First-principles data

Calculations on Mn on Si's site in MoSi2 (I4/mmm) with RPBE (remark: not checked against measurements) yield a formation energy above that of the most favorable Mn site, at the Mo-rich extreme where the formation energy of a native defect falls to zero of 0.00 eV, a formation energy above that of the most favorable Mn site, at the Si-rich extreme where the formation energy of a native defect falls to zero of 5.22 eV and a relative formation energy of Mn (most stable site = 0) at chemical potentials midway between the two limits of 1.21 eV.
With PBEsol on r²SCAN+rVV10 geometries, we obtain for substitutional Nb on the Ti site at the 180° domain wall lying in the (100) plane of tetragonal BaTiO3 (film lattice parameters a and b pinned to SrTiO3, defect charge +1, on site (0.5, 0.5, 0.5) of the non-polar prototype cell, one defect in every 65 Å² of wall plane, wall held planar throughout its motion) (remark: not checked against measurements) a domain-wall propagation barrier in the absence of the defect, at equal wall area of 0.307 eV.